First-principles data

According to PBEsol+D3(BJ), In5P4Sb [Cm] (+3% uniaxial strain along [100]) has a strain energy Es of 6.907 meV/atom and a uniaxial tensile stress (negative in compression) of 2.767 GPa.

According to MS2, CrB-type YSi [No. 63] (-4.5% uniaxial deformation along [010]) has a mean density of states in a window of roughly ±0.2 eV centred on EF of 0.501 states/eV per atom and a Fermi-surface average of vF of 4.563 10⁵ m/s.

According to PBEsol, Cs2RbWO3F3 [R3] has an elastic constant C44 of 19.35 GPa, a highest Γ-point phonon frequency of the simulation cell of 902.7 cm^-1, a formation energy referenced to the R3 phases of Rb₃WO₃F₃ and Cs₃WO₃F₃ of -19.15 meV/atom, a Poisson's ratio (Voigt–Reuss–Hill average) of 0.315, a longitudinal wave velocity of the polycrystalline aggregate of 3.168 km s⁻¹ and a transverse sound velocity vt of the polycrystalline aggregate of 1.645 km s⁻¹.

At the PBEsol level, Al₂PAs [No. 166] ((0001) biaxial strain, ε = +0.8%) shows a mean density of states in a window of roughly ±0.2 eV centred on EF of 0.332 states/eV per atom, a strain energy Es of 0.991 meV/atom and an average in-plane stress (tensile positive) of 1.050 GPa.

At the SevenNet-0 (machine-learned potential) level, A15 V₃Sb (remark: without LO-TO splitting) shows a highest Γ-point phonon frequency of 212 cm^-1.

According to HSE06+BSE, sphalerite (ZnS) has a refractive index at λ = 589 nm from the Bethe–Salpeter equation of 2.600. Experimentally, it has a refractive index of 2.3 (zincblende).

At the HSE06 level, MgCd₄O₅ [No. 87] ((100) biaxial strain, ε = +1%) shows a computed lowest direct bandgap of 2.534 eV, a strain energy Es of 1.584 meV/atom and an average in-plane stress (tensile positive) of 2.012 GPa.

According to r²SCAN+D3(BJ), Sn₂GeSi [No. 25] ((001) biaxial strain, ε = -0.75%) has an average volume per atom of 27.3 Å³/atom.

According to optB88-vdW, AuAsS [Cm] has a heat of formation of 0.01 eV/atom.

At the r²SCAN level, Li3Cl2At [Imm2] (-2.4% biaxial strain in the (001) plane) shows an a of 4.122 angstrom, a b-axis lattice constant of 12.34 angstrom, a unit-cell parameter c of 5.830 angstrom, a crystal density of 3.377 g/cc, a mean nearest-neighbour (NN) spacing of 2.448 angstrom and a shortest Li nearest-neighbour distance of 2.372 angstrom.

At the HSE06 level, BaMnWO6 [P312] (-1% uniaxial strain along [11-20]) shows a unit-cell parameter c of 5.755 angstrom, a crystal density of 6.085 g/cc, a mean nearest-neighbour (NN) spacing of 1.980 angstrom, a shortest Ba nearest-neighbour distance of 2.683 angstrom, a first-shell Ba bond distance (max.) of 2.691 angstrom and an avg. transverse strain εT of 0.351 %.

At the PBEsol level, W₂Ti₂Si₃Ge [No. 6] shows an average volume per atom of 14.8 Å³/atom.

At the r²SCAN level, Ir6Pb5Ge [R32] shows an average volume per atom of 20.2 Å³/atom.

At the r²SCAN+D3(BJ) level, beta-GaS [No. 194] shows a computed band gap of 1.95 eV. In experiments on it, the band gap is 2.5 eV.

At the HSE06 level, Mn₂B [No. 140] (in the Co₂B lattice) (remark: without LO-TO splitting) shows a highest Γ-point phonon frequency of 597 cm^-1.

At the r²SCAN level, Ir₅Au [No. 123] shows a lowest zone-center optical phonon frequency (negative if imaginary) of 65.38 cm^-1.